DFT results

* hexagonal Au1 Sb1 Sr1 in P-6m2, uniaxial [11-20] strain of -1.6%: DFT-r2SCAN theoretical bandgap 0.00 eV
* NiPdGaAl in F-43m: SevenNet-l3i5 (machine-learned potential) VRH shear modulus G 9.85 GPa, Young's modulus (Voigt–Reuss–Hill average) 28.88 GPa, stiffness matrix element C11 141.9 GPa, stiffness matrix element C12 141.0 GPa, stiffness matrix element C44 30.67 GPa, ν_VRH 0.466
* trigonal Hf1 S4 Se2 V2 in P-3m1: DFT (LDA) (remark: doubtful) volume per atom 18.1 Å3/atom
* trigonal ordered In0.25Ga0.75P in P3m1: DFT-PBEsol formation enthalpy -0.33 eV/atom